Formula & Symmetry & Method & Remark & ΔE_f [eV/atom] \\
\hline
TiPdCuIn & F-43m, no. 216 & LAK & - & -0.32 \\
Ta2CSe2 & R-3m, no. 166 & LDA & - & -0.88 \\
RbAgSe & P4/nmm, no. 129 & PBEsol & - & -0.63 \\
Hf2MoCu & P4/mmm, no. 123 & HSE06 & - & -0.08 \\
Pt5Li & P4/mmm, no. 123 & rev-vdW-DF2 & - & -0.14 \\
Cu2FeCl4 & I-42m & BEEF-vdW & - & -0.67 \\
AgHg2BSe4 & I-4, no. 82 & r2SCAN & - & -0.18 \\
Sr2CuAg & P4/mmm, no. 123 & LDA & - & -0.08 \\
NaAlS2 & R-3m, no. 166 & r2SCAN+D4 & - & -1.16 \\
Ca4SnAs7 & Cm, no. 8 & HSE06 & - & -0.75 \\
Ta3In3Al2 & P-62m, no. 189 & LDA & - & 0.09 \\
chromium tetraboride & Pnnm, no. 58 & optB88-vdW & doubtful: it includes the strain energy of another functional's geometry & -0.29 \\